Calculated properties

1. tetragonal Ga2Sr3O6 (I4/mmm): r²SCAN calculated density 5.53 g/cm³, formation energy with respect to competing phases 16 meV/atom, E_coh 5.20 eV per atom
2. monoclinic Sn23CoGe8Te32 (Cm): r2SCAN+rVV10 calculated density 6.28 g/cm³, formation energy with respect to competing phases 41 meV/atom, E_coh 3.27 eV per atom, Fermi-level density of states 0.09 per eV per atom
3. orthorhombic Sr2Si5N8 (Pmn2_1): r²SCAN calculated density 3.91 g/cm³, formation energy with respect to competing phases -48 meV/atom, E_coh 5.73 eV per atom
4. monoclinic Ti11La24GeO60 (Pm): r²SCAN calculated density 5.47 g/cm³, formation energy with respect to competing phases 3 meV/atom, E_coh 6.96 eV per atom
5. orthorhombic InAgSeS (I2_12_12_1): r²SCAN calculated density 5.29 g/cm³, formation energy with respect to competing phases 3 meV/atom, E_coh 3.24 eV per atom
6. YWC2 (Pnma): r²SCAN calculated density 9.46 g/cm³, formation energy with respect to competing phases 7 meV/atom, E_coh 7.22 eV per atom, Fermi-level density of states 0.28 per eV per atom
7. rhombohedral TiMnBa2O6 (R-3m): r2SCAN+U calculated density 6.03 g/cm³, formation energy with respect to competing phases 26 meV/atom
8. monoclinic Zn16Si16As15P16N (C2), NM calculation: r2SCANh calculated density 4.13 g/cm³
9. triclinic Mg3Al4Rh(HPO4)4(PO4)4·8H2O (P1): r²SCAN calculated density 2.61 g/cm³, formation energy with respect to competing phases 26 meV/atom, E_coh 4.83 eV per atom
10. hexagonal GaZr2C (P6_3/mmc): LDA calculated density 6.76 g/cm³, formation energy with respect to competing phases 30 meV/atom, Fermi-level density of states 0.34 per eV per atom
11. Ba7Ta16VO48 (P-31m): r2SCANh calculated density 7.13 g/cm³, formation energy with respect to competing phases 53 meV/atom
12. monoclinic AlCuP2S6 (C2): r2SCAN+rVV10 calculated density 2.99 g/cm³, formation energy with respect to competing phases 20 meV/atom, E_coh 3.87 eV per atom
13. monoclinic Sn2Fe3Ni3Li4O16 (Cm): r2SCAN+U calculated density 5.08 g/cm³, formation energy with respect to competing phases 50 meV/atom
14. orthorhombic Cd(NO3)(OH)·H2O (Pbca): r2SCAN+rVV10 calculated density 3.46 g/cm³, formation energy with respect to competing phases -8 meV/atom, E_coh 3.66 eV per atom
15. Mg3HgTe4 (P-43m): r2SCAN+rVV10 calculated density 4.83 g/cm³, formation energy with respect to competing phases 10 meV/atom, E_coh 2.83 eV per atom
16. hexagonal TlZr4C3 (P6_3/mmc): r²SCAN calculated density 7.94 g/cm³, formation energy with respect to competing phases 1 meV/atom, E_coh 6.86 eV per atom, Fermi-level density of states 0.23 per eV per atom